When Si_i⁰ in hexagonal Mg15Si in P-6m2, hexagonal (Si-rich case, periodic cell with 48 atoms) is calculated with MACE-MPA-0 (machine-learned potential), the formation energy is 0.70 eV.

We ran GGA-PBEsol on a neutral Ge vacancy (site 6 of 11) in Sn3Ge11Si2 in P3m1 (48-atom cell, from the pure elements) and found that its formation energy is 1.24 eV.

We ran DFT-LDA on La_i⁰ in tetragonal Mg3La4Ag in P4/mmm, tetragonal (32-atom cell, μ_i = μ_i(pure element)) (remark: doubtful: it includes the strain energy of another functional's geometry) and found that its formation energy is 1.93 eV.

When V_Ag⁰ (site 2 of 2) in rhombohedral Ag4Al3 in R3, rhombohedral (Ag-rich case, periodic cell with 28 atoms) is calculated with r2SCAN+rVV10 (remark: doubtful: it includes the strain energy of another functional's geometry), the formation energy is 0.70 eV.

When a neutral Ge vacancy (next to 1 Ge, 3 Pd and 5 Zr) in Zr2PdGe2 in C2/m (30-atom cell, from the pure elements) is calculated with HSE06 hybrid DFT (remark: doubtful: it includes the strain energy of another functional's geometry), the formation energy is 2.09 eV.

We ran GGA-PBEsol on Bi_Tl⁰ (site 1 of 2) in monoclinic LaTl2BiSe4 in P2/m, monoclinic (32-atom cell, μ_i = μ_i(pure element)) and found that its formation energy is 1.33 eV.

We ran GGA-PBEsol on V_Au⁰ in orthorhombic Sr2Au in Pnnm, orthorhombic (Au-rich case, periodic cell with 24 atoms) and found that its formation energy is 1.52 eV.

We ran BEEF-vdW on a neutral In vacancy (site 1 of 3) in Ca2CoIn8 in P4/mmm (33-atom cell, from the pure elements) (remark: doubtful: it includes the strain energy of another functional's geometry) and found that its formation energy is 0.57 eV.

We ran OFR2 on Te_i⁰ in cubic Co2PtTe4 in Fd-3m, cubic (28-atom cell, μ_i = μ_i(pure element)) (remark: doubtful: it includes the strain energy of another functional's geometry) and found that its formation energy is 2.71 eV.

When He_i⁰ in tetragonal CrPd9Au2 in P4/mmm, tetragonal (24-atom cell, μ_i = μ_i(pure element)) is calculated with GGA-PBEsol (remark: not the ground state), the formation energy is 3.52 eV.

We ran WC on Sc_Y⁰ in Y3Sc2Al3O12 garnet (80-atom cell, μ_i = μ_i(pure element)) (remark: doubtful: it includes the strain energy of another functional's geometry) and found that its formation energy is 0.96 eV.

We ran AM05 on a neutral Sb vacancy (next to 1 Al and 3 In) in In4Al4As5Sb3 in Cm (32-atom cell, from the pure elements) (remark: doubtful: it includes the strain energy of another functional's geometry) and found that its formation energy is 1.98 eV.

We ran GGA-PBEsol on a neutral Ga vacancy in BaCa2Zn2Ga2 in R-3m (28-atom cell, from the pure elements) and found that its formation energy is 1.49 eV.

When S_Sn⁰ in tetragonal CdSnS2 in P4/mmm, tetragonal (32-atom cell, μ_i = μ_i(pure element)) is calculated with rVV10, the formation energy is 2.18 eV.

When Zn_Y⁰ (14-fold site) in tetragonal Y3RhZn2 in P4/mmm, tetragonal (24-atom cell, μ_i = μ_i(pure element)) is calculated with SCAN (remark: doubtful: it includes the strain energy of another functional's geometry), the formation energy is 1.54 eV.

When a neutral Cd vacancy (site 2 of 2) in Cd2Zn4S3Se3 in Pm (24-atom cell, from the pure elements) is calculated with GGA-PBEsol, the formation energy is 3.16 eV.